DFT results

According to rev-vdW-DF2, Ni₂Al₃ (10-10) (P-3m1) (outer planes as cut: AlNi/AlNi/Al/AlNi at depths of 0.0/1.2/2.3/3.5 Å, axes: 4.0 × 4.0 × 4.9 Å) (remark: not checked against measurements) has a surface energy per unit area (at mid-range chemical potentials) of 2.19 J m-2, a surface energy per unit area (Al-poor limit) of 2.10 J m-2 and a surface energy per unit area (Al-rich limit) of 2.27 J m-2.
According to a collision-limit estimate on ωB97M(2)//PBE0-D3(BJ), the gas-phase reaction B(OH)2 → B(OH) + OH (remark: not checked against measurements) has a common logarithm of an upper bound on the high-pressure-limit rate constant in s⁻¹ at 200 °C of -27.4, a common logarithm of an upper bound on the high-pressure-limit rate constant in s⁻¹ at 300 °C of -19.5 and a common logarithm of an upper bound on the high-pressure-limit rate constant in s⁻¹ at 400 °C of -14.0.
According to r2SCAN, a Zn atom (neighbours O at 2.01, 2.03, 2.12 and 2.25 Å; H at 1.71 Å; nearest metal Zn at 2.88 Å; 1.71 Å from the defect) at an O vacancy holding two H (charge 0; as two H on metals; the missing O was bonded to 2 In and 2 Zn; nearest metals In at 2.1 Å, Zn at 2.2 Å, Zn at 2.3 Å, In at 2.3 Å and Zn at 3.3 Å) in a-In-Zn-O (cation ratio In:Zn = 2:1) (remark: such values missed their lab check; a learned potential made the glass) has a ⁶⁷Zn NMR quadrupolar coupling parameter C_Q of -20.5 MHz and a quadrupolar asymmetry parameter ηQ of 0.26.
At the HSE06 on r²SCAN geometries level, an In atom (bonded to 5 O and 1 H; to 5 O without the defect; 1.93 Å from the defect) at interstitial H (charge -1; as H on metal; nearest metals In at 1.8 Å, In at 1.9 Å, In at 2.6 Å, Zn at 3.2 Å and In at 3.6 Å) in amorphous InGaZnO₄ cooled from the melt at 270 K/ps (remark: such values missed their lab check, which had only other elements; a learned potential made the glass; usually not the lowest form at this charge) shows a nuclear quadrupole interaction constant C_Q(¹¹⁵In) of -210 MHz.